{"formula": "β-Ga2O3", "sg": "C2/m", "case": "interstitial Ni, charge +2, 2 unpaired electrons", "xc": "r2SCAN + T-matrix", "remark": "not checked against measurements; the defect's scattering is probably a little low; a charged defect's resonance can depend on the cell's size; leaves out scattering by the defect's spin or reorientation", "lowest resonant phonon-scattering frequency, sharp or broad, from the scattering phase shifts [THz]": 2.7}
{"formula": "B4 ZnO", "case": "niobium incorporated on the zinc sublattice (NbZn), charge +3", "xc": "HSE06 (partly with r2SCAN force constants) + T-matrix", "remark": "not checked against measurements; the defect's scattering is probably a little low; a charged defect's resonance can depend on the cell's size; the change in the bonds probably reaches beyond the atoms calculated", "lowest resonant phonon-scattering frequency, sharp or broad, from the scattering phase shifts [THz]": 2.3}
{"formula": "4H-SiC", "sg": "P63mc", "case": "bismuth incorporated on the silicon sublattice (BiSi), 4H polytype, hexagonal (h) Si site, charge +1", "xc": "r2SCAN + T-matrix", "remark": "not checked against measurements; the defect's scattering is probably a little low; a charged defect's resonance can depend on the cell's size", "lowest resonant phonon-scattering frequency, sharp or broad, from the scattering phase shifts [THz]": 3.6}
{"formula": "cubic diamond (C)", "case": "substitutional fluorine atom (FC), neutral, 1 unpaired electron", "xc": "PBEsol (partly with r2SCAN force constants) + T-matrix", "remark": "not checked against measurements; leaves out scattering by the defect's spin or reorientation; from a small supercell, whose images affect the defect strongly", "lowest resonant phonon-scattering frequency, sharp or broad, from the scattering phase shifts [THz]": 8.2}
{"formula": "cassiterite (SnO2)", "case": "carbon incorporated on the oxygen sublattice (CO), charge +4, C relaxed off the site, like an interstitial beside a vacancy", "xc": "r2SCAN + T-matrix", "remark": "not checked against measurements; the defect's scattering is probably a little low; a charged defect's resonance can depend on the cell's size", "lowest resonant phonon-scattering frequency, sharp or broad, from the scattering phase shifts [THz]": 2.0}
{"formula": "monoclinic HfO2", "sg": "P21/c", "case": "Nb on Hf's site, charge +1", "xc": "HSE06 (partly with r2SCAN force constants) + T-matrix", "remark": "not checked against measurements; the defect's scattering is probably a little low; a charged defect's resonance can depend on the cell's size; the host's anharmonic force constants fit less well than usual", "lowest resonant phonon-scattering frequency, sharp or broad, from the scattering phase shifts [THz]": 6.4}
{"formula": "zinc-blende InP", "case": "nitrogen incorporated on the phosphorus sublattice (NP), neutral", "xc": "HSE06 (partly with r2SCAN force constants) + T-matrix", "remark": "not checked against measurements", "lowest resonant phonon-scattering frequency, sharp or broad, from the scattering phase shifts [THz]": 3.0}
{"formula": "diamond-cubic Ge", "case": "substitutional oxygen atom (OGe), charge -1, 1 unpaired electron, O relaxed off the site, like an interstitial beside a vacancy", "xc": "r2SCAN + T-matrix", "remark": "not checked against measurements; leaves out scattering by the defect's spin or reorientation; rough, as an atom is too loosely held to be harmonic", "lowest resonant phonon-scattering frequency, sharp or broad, from the scattering phase shifts [THz]": 1.1}